Calculated properties

Within HSE06 (on a learned potential's structures, which DFT didn't relax again where its forces were small, with any size correction from that potential's own relaxations, and in HSE06's lattice), Ba2InNbO6 in Fm-3m is found to have a migration barrier for interstitial Cu along the easiest path, by HSE06 of 1.178 eV. Gd4N2Se3 in C2/m, #12 (ion: Cu, by: interstitial, directions: 1) was studied in a search for hops corrected in HSE06 (with a learned potential, which alone relaxed some or all structures) (remark: here with no correction for the supercell's size), where its migration barrier for interstitial Cu along the easiest path, by HSE06 equals 0.883 eV.